According to r²SCAN, the trigonal BiRu2O6 (10-12) surface [P-31m] (top layer O, then Ru, from the bulk band edges) has a CBM depth below vacuum of 5.69 eV.
At the r2SCAN+rVV10 level, the triclinic C28H22CuN8O6 (101) surface [P-1] (top layer H (out of CuH6O2), then H (out of H2O), CH (out of C2H3), CN (out of C2N), N, C2H (out of C3H2), a half layer of C, CH, a half layer of C, N, CH (out of C3H2), C2N, C (out of C2N), CH2 (out of C2H3), C, CO, HO (out of H2O), CuH5O2 (out of CuH6O2) and H2O, from the bulk band edges) shows a CBM depth below vacuum of 2.99 eV.
At the r²SCAN level, the tetragonal Li2EuGeS4 (100) surface [I-42m] (top layer 2 S, then Li2EuGe, from the bulk band edges) shows a CBM depth below vacuum of 4.32 eV.
At the r²SCAN level, a (01-12) slab of rhombohedral magnesium cyanamide (MgCN2) [R-3m] (top layer N, then MgC, from the bulk band edges) shows a CBM depth below vacuum of 1.34 eV.